Computed values

amorphous In-Ga-Zn oxide (In:Ga:Zn = 3:1:2), O atom (bonded to 1 In and 3 Zn at 1.95 to 2.09 Å), defect-free, quenched sample 2
functional: r²SCAN with semicore states
remark: such values missed their lab check; a learned potential made the glass
electric quadrupole coupling constant C_Q of the O-17 nucleus: 3.25 MHz

the gas-phase dissociation SeMe2 → SeMe + CH3
functional: r²SCAN-D4//ωB97X-D3(BJ)
remark: not checked against measurements
BDE(0 K): 2.44 eV

CH<sub>3</sub>CCH on Rh(111)
functional: detailed balance with unit sticking on RPBE//rev-vdW-DF2
remark: the same calculation in rev-vdW-DF2 missed its lab check on binding energies
log10 of the rate constant for desorption in s⁻¹ at 200 °C: -2.0
log10 of the rate constant for desorption in s⁻¹ at 300 °C: 1.4
log10 of the rate constant for desorption in s⁻¹ at 400 °C: 3.7

amorphous In-Ga-Zn oxide (In:Ga:Zn = 1:1:4), In atom (neighbours O at 2.00, 2.09, 2.10 and 2.11 Å; nearest metal Zn at 3.15 Å; 2.5 Å from the defect) at an O vacancy (charge +1; the missing O was bonded to 1 In, 1 Ga and 2 Zn; nearest metals Ga at 1.8 Å, Zn at 2.2 Å, In at 2.5 Å, Zn at 2.6 Å and Zn at 3.2 Å)
functional: HSE06 on r²SCAN geometries
remark: not checked against measurements; a learned potential made the glass; this method's Ga and In couplings were 30 to 70% too small in two measured radicals; the isotropic part lacks core polarization; this form is never the stable one in HSE06
isotropic hyperfine interaction with the indium-115 nucleus: 52.2 MHz
smallest-magnitude principal value of the ¹¹⁵In hyperfine tensor: 47.6 MHz
second-strongest principal hyperfine coupling to the indium-115 nucleus: 48.9 MHz
strongest principal hyperfine coupling to the indium-115 nucleus: 60.1 MHz

NO adsorbed on Ru(0001)-(2×2)-O with 0.25 ML O in hcp hollows, molecular adsorption, coverage 0.99 nm⁻²
functional: rev-vdW-DF2
shortest bond from adsorbate N to surface Ru: 1.76 Å

Al<sub>0.67</sub>Sc<sub>0.33</sub>N:As (wurtzite, 2.08% of anion sites substituted), zero pressure, one Al<sub>32</sub>Sc<sub>16</sub>N<sub>47</sub>As SQS, single-domain state
functional: DFT-PBEsol
remark: not checked against measurements
C<sub>11</sub>: 288 GPa
C<sub>12</sub>: 147 GPa
C<sub>13</sub>: 126 GPa
C<sub>33</sub>: 194 GPa
C<sub>44</sub>: 92 GPa

amorphous Ga<sub>2</sub>O<sub>3</sub>, Ga atom (bonded to 4 O; 2.44 Å from the defect) at interstitial H (charge +1; as a hydroxyl; nearest metals Ga at 2.4 Å, Ga at 2.4 Å, Ga at 2.7 Å, Ga at 2.7 Å and Ga at 2.7 Å)
functional: DFT-r2SCAN
remark: not checked against measurements; a learned potential made the glass; without the cell's charged background, about 0.2 eV higher per unit of positive charge; with the core hole its sign may differ
ΔE<sub>B</sub>(Ga 1s, initial state) with respect to the pristine-film Ga average: 0.09 eV
initial-state Ga 1s core-level binding energy shift relative to the same atom in the defect-free structure: 0.19 eV

HF<sub>2</sub>⁻-induced Si–Si cleavage of SiH<sub>2</sub>(OH)-SiH<sub>3</sub> in water (cluster model for Si), 1 M etchant, 3 more waters treated explicitly, associative channel, distinct from the lowest-lying path found
functional: ωB97M-V/C-PCM//B3LYP-D4
remark: this method missed its lab check
ΔG‡(25 °C, largest rise from reactants or any earlier minimum): 62.7 kJ/mol

a-SiO<sub>2</sub> surface model carrying 1.4 free OH per square nanometre, one impact of a neutral 5 eV H atom, incident along the normal, on a line that passes 0.34 Å from O 0.6 Å below the top and 1.46 Å from Si 1.2 Å below the top, slab at 0 K
functional: r²SCAN molecular dynamics
remark: not checked against measurements; one trajectory, not a mean; a learned potential made the glass
KE of reflected H: 4.00 eV
scattered H energy normalized to its incident energy: 80.0 %
off-normal exit angle of the reflected H projectile: 72 degrees
angle between the incident and final velocities of the scattered H: 108 degrees

Cu (Fm-3m), Ta-H pair (Ta on Cu's site and interstitial H), 108-site supercell
functional: DFT-r2SCAN
remark: not checked against measurements; only an order of magnitude, with no vibrational entropy
common logarithm of the equilibrium pair formation constant at 100 °C (pairs over the product of unbound solutes, each normalised per host atom, at infinite dilution): 2.0
common logarithm of the equilibrium pair formation constant at 400 °C (pairs over the product of unbound solutes, each normalised per host atom, at infinite dilution): 1.8

Ir(cyclo[CCH2CH2CHCHCH2CH2CH])(MeCp) adsorbed on Ir(111)
functional: rev-vdW-DF2
remark: this method missed its lab check
energy of formation from Ir(s), CH<sub>4</sub>(g) and H<sub>2</sub>(g): 11.35 eV

Mg at the Mo(110)/TiN(111) coincidence interface with Ti-terminated TiN, on the most open Mo position, 1 solute per 0.98 nm², 14:13 surface-cell ratio, 0.8° in-plane rotation, TiN under 0.2% and -2.7% strain
functional: DFT-r2SCAN
remark: not checked against measurements; an idealized interface, with no sites tried inside the TiN
solute segregation energy, referenced to a substitutional site in bulk Mo (negative values favour segregation): 0.09 eV

interstitial H near the interface of amorphous Al2O3 on β-Ga2O3(-201), 1.2 Å into the amorphous Al2O3 from interface 2, bonded to 1 O at charge +1, bonded to 1 Ga at charge -1, Fermi level at the VBM of β-Ga2O3, against H2 molecules
functional: DFT-HSE06
remark: one site in one model; not checked against measurements
ΔH<sub>f</sub> (q = +1): -3.54 eV
ΔH<sub>f</sub> (q = 0): 2.33 eV
ΔH<sub>f</sub> (q = -1): 4.54 eV

Os<sub>2</sub>B<sub>3</sub> (P6<sub>3</sub>/mmc, No. 194), crystal structure from r2SCAN
functional: DFT-PBEsol
ballistic-limit conductance per cross-sectional area, current crossing the (0001) plane: 0.268 ×10¹⁵ S/m²
ballistic-limit conductance per cross-sectional area, current crossing the (10-10) plane: 0.519 ×10¹⁵ S/m²
ballistic-limit conductance per cross-sectional area, current crossing the (11-20) plane: 0.552 ×10¹⁵ S/m²
ballistic-limit conductance per cross-sectional area, current crossing the (10-11) plane: 0.517 ×10¹⁵ S/m²

H-covered Si(001)-2×1, reaction H* + H* → H2(g) (recombinative desorption) at neighbouring atoms of two dimers in one row (Si-H and Sn-H), 2.36 nm² cell
functional: HSE06-D3(BJ)//r²SCAN+rVV10
remark: not checked against measurements
reaction energy including product desorption: 1.72 eV
E<sub>rxn</sub>, adsorbed final state, no desorption: 1.60 eV
ΔE<sub>des</sub> of the gaseous product: 0.12 eV

amorphous indium-zinc oxide (1:1 In:Zn), O atom (bonded to 1 In and 3 Zn; 3.02 Å from the defect) at an O vacancy (charge +2; the missing O was bonded to 1 In and 3 Zn; nearest metals Zn at 1.9 Å, In at 2.1 Å, Zn at 2.2 Å, Zn at 3.1 Å and Zn at 3.2 Å)
functional: HSE06 on r²SCAN geometries
remark: such values missed their lab check; a learned potential made the glass
electric quadrupole coupling constant C_Q of the O-17 nucleus: 1.44 MHz

vacuum-separated ZrO<sub>2</sub> (010) slab containing 6 cation planes and constructed from the non-centrosymmetric orthorhombic structure (space group Pca2_1), c as the polar axis, uptake of 1 H<sub>2</sub>O per surface in a 27 Å² cell
functional: r²SCAN on r²SCAN+rVV10 geometries
remark: not checked against measurements
total energy referenced to the bulk monoclinic (P21/c) crystal and isolated H<sub>2</sub>O molecules at T = 0 K: 269.8 meV per cation
polymorph energy of the bulk from which the slab was cut, measured from the monoclinic (P21/c) bulk: 50.0 meV per cation

C<sub>2</sub>F⁺ + H + 2e⁻ channel in electron ionization of gaseous C<sub>2</sub>HF, parent molecule: fluoroacetylene
functional: B2GP-PLYP-D3(BJ)//ωB97X-D3(BJ)
remark: this method's mean absolute error is over its lab check's limit
thermochemical reaction threshold ΔE(0 K): 16.94 eV

clean TiN(100) surface, ordered monolayer of the phosphonic acid C12H27O3P (R-PO(OH)2 → RPO3H* + ½ H2, R = dodecyl), 3.74 × 10¹⁴ molecules/cm², 1 per cell
functional: rev-vdW-DF2
remark: not checked against measurements
SAM formation energy per molecule vs the unfunctionalized surface and gas-phase precursor (negative if exothermic): -3.90 eV
reaction energy per unit area relative to the uncoated surface and gas-phase molecules (negative = favorable): -14.6 eV/nm²
WF of the uncoated surface: 3.20 eV

Ba-doped SrTiO<sub>3</sub> perovskite (4 Ba replacing Sr per 8 f.u.), one quasi-random cell, (001) film clamped to the lattice of LaNiO3, space group P42mc, pseudocubic axes a ≤ b
functional: r²SCAN+rVV10
remark: this method missed its lab check; functionals give different forms of the perovskite cell; for one orientation of the dopants; the cell is polar, so this may be a frozen ferroelectric's response; r2SCAN+rVV10 missed a lab check of how strain shifts anatase's soft mode; omits the quantum motion that keeps real SrTiO3 non-polar
soft-mode frequency (E ∥ a): 224 1/cm
frequency of the soft mode polarized along b: 224 1/cm
soft-mode frequency (E ∥ c): 172 1/cm
relative contribution of the soft mode to the lattice dielectric constant along a: 0.64
soft-mode fraction of the ionic dielectric constant along b: 0.64
soft-mode fraction of the ionic dielectric constant along c: 0.50

chlorine on the Ru sublattice at the Σ3 (112)[1-10] symmetric tilt grain boundary in RuAl with the CsCl structure, solute coverage of 4.59 nm⁻²
functional: r²SCAN + Landauer transport
remark: this method missed its lab check on pure metals' clean boundaries; may not be converged
RA_doped − RA_clean: 2.44 fΩ m²
Sharvin-corrected specific resistance: 3.10 fΩ m²
mean electron reflection probability: 80.9 %
Landauer–Büttiker conductance per unit area: 0.2612 ×10¹⁵ S/m²

amorphous Si<sub>3</sub>N<sub>4</sub> surface with 4.3 NH<sub>2</sub> and 4.3 NH groups per nm², I atom (in a molecule with no bond to the surface; accepting an H bond from N) of intact adsorbed SiH2I2, θ = 0.86 nm⁻²
functional: r²SCAN+rVV10
remark: one small patch, and a learned potential made the glass; the surface is metastable, as it has a lower form; partly dissociated, with a bond stretched by over 18%
accepted H-bond length (H···acceptor, N donor): 2.70 Å
height above the topmost non-hydrogen atom of the adsorbate-free surface: 1.6 Å

bare Cu2O(111), ordered monolayer of the amine C4H11N (R-NH2 → RNH2*, R = butyl)
functional: r²SCAN+rVV10 on rev-vdW-DF2 geometries
remark: not checked against measurements; a non-stoichiometric surface may be more stable; a small difference, which magnifies errors; at one density or more, not every molecule is bonded to the surface; at one density or more, includes a rearrangement of the surface
differential reaction energy per molecule from 3.23 to 4.84 molecules/nm² (negative = favorable): -0.8 eV

Ga–P bond cleavage in GaCl<sub>2</sub>(H<sub>2</sub>O)-PH<sub>2</sub> (a cluster model of GaP) by H<sub>3</sub>PO<sub>4</sub> in aqueous solution, pathway with the entering group first bound to the metal, at 1 M etchant with 3 more explicit waters
functional: ωB97M-V/SMD//B3LYP-D4
remark: this method missed its lab check; includes the metal's uptake of water; the metal may hold too few waters
Gibbs free energy of the product complex relative to the separated reactants at 25 °C: -18.1 kJ/mol

FeO⁺ + Br + 2e⁻ channel in electron ionization of gaseous FeOBr
functional: ωB97M-V//ωB97X-D3(BJ)
remark: not checked against measurements
thermochemical reaction threshold ΔE(0 K): 11.96 eV

initially pristine α-Al<sub>2</sub>O<sub>3</sub>(0001) with HBr adsorbed at 2.9 nm⁻², removal of one surface atom as H2O(g), 1.37 nm² slab cell
functional: rev-vdW-DF2//r²SCAN+rVV10
remark: not checked against measurements; an upper bound
ΔE<sub>removal</sub> at the most favorable site found, with any ligands drawn from the surface: 2.60 eV

third intermediate in the aqueous cleavage of the Si-Si bond of SiH3-SiH3 (a cluster model of silicon) by HF2⁻, 3 further explicit waters, etchant at 1 mol/L, associative path; at this point: with the bond broken and a new group on the center
functional: B3LYP-D4/C-PCM
Si-Si bond distance (bond to the leaving group): 4.410 Å

reaction Rh(CH3NC(CH2)NCH3)* → Rh* + CH3NC(CH2)NCH3* on Si-terminated MnP-type RhSi(011) (axes b < a < c)
functional: harmonic transition-state theory on r²SCAN+rVV10//rev-vdW-DF2
remark: the same calculation in rev-vdW-DF2 missed its lab check on barriers; no saddle was found on the path
log10 of the forward rate coefficient in s⁻¹ at 200 °C: 0.9
log10 of the forward rate coefficient in s⁻¹ at 300 °C: 3.3
log10 of the forward rate coefficient in s⁻¹ at 400 °C: 5.0
lg(k<sub>rev</sub>/s⁻¹) at 300 °C, site-normalised, unit coverages: 10.0

an adatom of F on free-standing monolayer 1T-HfS2
functional: DFT-HSE06
remark: depends on the cell's size; the same atoms are lower as another defect; one charge is never the lowest in HSE06 (negative U); such values missed their lab check
ε(0/+) − E<sub>v</sub>: 0.61 eV
E<sub>c</sub> − ε(0/+): 1.58 eV
vacuum-referenced (+1/0) charge transition level: -6.45 eV

surface reaction SiFI* → SiI* + F* on the Ni-terminated δ-Ni<sub>2</sub>Si(100) surface (axes b < a < c)
functional: harmonic transition-state theory on RPBE//rev-vdW-DF2
remark: a bond is so stretched that an adsorbate may be little more than its pieces
lg(k<sub>rev</sub>/s⁻¹) at 300 °C, site-normalised, unit coverages: 8.0

F in place of one Al atom 4.7 Å below the Al-terminated θ-CuAl2(001) surface, F relaxes off the site
functional: RPBE on rescaled rev-vdW-DF2 geometries
remark: the same calculation in rev-vdW-DF2 missed its lab check on pure metals
formation energy of substitutional F on the Al site relative to HF(g) − 1/2 H<sub>2</sub>(g) and Al(s): 0.58 eV

clean (110) surface of molybdenum, Si atom (in ClH2Si; bonded to 2 H and Cl, and to 3 Mo of the surface) of the adsorbed product of the step SiH2Cl2 → SiH2Cl* + Cl*, θ = 0.89 nm⁻²
functional: PBEsol ΔSCF on r²SCAN+rVV10 geometries
remark: not checked against measurements; the product may have lower forms
E<sub>B</sub>(Si 2p3/2) + Φ(adsorbate-free surface) − E<sub>B</sub>(Si 2p3/2, Si bonded to 2 H and 2 Cl in SiH<sub>2</sub>Cl<sub>2</sub> gas): -3.59 eV